DFT results

- 4H-SiC, In$_{\mathrm{C}}$ defect, hexagonal C position in the 4H lattice, charge q = +1, 2 unpaired e⁻, free-carrier scattering omitted, defects at 1E20/cm3: r2SCAN + T-matrix and Boltzmann transport (remark: this method missed its lab check on dopants that give free carriers; leaves out scattering by the defect's spin or reorientation) average inverse relaxation time for phonon-defect scattering at 2 THz (mass term only) 1.2 ns⁻¹, average inverse relaxation time for phonon-defect scattering at 3 THz (mass term only) 9.6 ns⁻¹, average inverse relaxation time for phonon-defect scattering at 4 THz (mass term only) 67 ns⁻¹, average inverse relaxation time for phonon-defect scattering at 6 THz (mass term only) 330 ns⁻¹, average inverse relaxation time for phonon-defect scattering at 8 THz (mass term only) 81 ns⁻¹, average inverse relaxation time for phonon-defect scattering at 12 THz (mass term only) 75 ns⁻¹
- beta-Ga$_{2}$O$_{3}$ in C2/m, Cu$_{\mathrm{Ga}}$ defect, Ga_oct site, q = 0, total spin moment 2 μ$_{B}$ per defect, 1×10²⁰ defects cm⁻³: HSE06 (partly with r2SCAN force constants) + T-matrix and Boltzmann transport (remark: the same calculation in r2SCAN missed its lab check; leaves out scattering by the defect's spin or reorientation) average inverse relaxation time for phonon-defect scattering at 1.5 THz (mass term only) 0.0033 ns⁻¹, average inverse relaxation time for phonon-defect scattering at 2 THz (mass term only) 0.013 ns⁻¹, average inverse relaxation time for phonon-defect scattering at 3 THz (mass term only) 0.071 ns⁻¹, average inverse relaxation time for phonon-defect scattering at 4 THz (mass term only) 0.66 ns⁻¹, average inverse relaxation time for phonon-defect scattering at 6 THz (mass term only) 0.89 ns⁻¹
- ZnInGaO4 in R3m, Be on Ga's site, ordered model, charge -1, no free-carrier scattering, 1e20 defects/cm³: HSE06 (partly with r2SCAN force constants) + T-matrix and Boltzmann transport (remark: the same calculation in r2SCAN missed its lab check on dopants that give free carriers; the real, disordered material conducts heat much less well) average inverse relaxation time for phonon-defect scattering at 0.5 THz (mass term only) 0.0040 ns⁻¹, average inverse relaxation time for phonon-defect scattering at 1 THz (mass term only) 0.059 ns⁻¹, average inverse relaxation time for phonon-defect scattering at 1.5 THz (mass term only) 0.29 ns⁻¹, average inverse relaxation time for phonon-defect scattering at 2 THz (mass term only) 0.79 ns⁻¹, average inverse relaxation time for phonon-defect scattering at 3 THz (mass term only) 1.1 ns⁻¹, average inverse relaxation time for phonon-defect scattering at 4 THz (mass term only) 4.1 ns⁻¹